DFT results

| compound | system | functional | remark | result |
|---|---|---|---|---|
| Ru substituting for Ir at the Σ5 (310)[001] symmetric tilt grain boundary in CsCl-type IrAl | one solute atom per 0.85 nm² | GGA-PBEsol | not checked against measurements | E_seg,min (from a substitutional site in bulk IrAl, negative if bound) 0.29 eV |
| Cl substituting for Ir at the metastable form of the coincidence interface of IrAl(110) with O-terminated α-quartz SiO2(0001) | on the highest-compression Ir site, 1 solute per 1.27 nm², 10:6 surface-cell ratio, 0° in-plane rotation, SiO2 under 1.4% and -0.6% strain | r²SCAN | not checked against measurements; an idealized interface, with no sites tried inside the SiO2; the partner has distorted; the clean interface may be only metastable; the host has moments that may be an artifact; the solute relaxes over 1 Å off that site | segregation energy relative to a substitutional site in bulk IrAl (negative = favorable segregation) -5.30 eV |